{"compound": "ZnBeTeSe", "space_group": "P1, triclinic", "method": "MACE-MPA-0 (machine-learned potential)", "mixing energy relative to BeZnTe2 and BeZnSe2 in the R3m structure [meV per atom]": 42.01}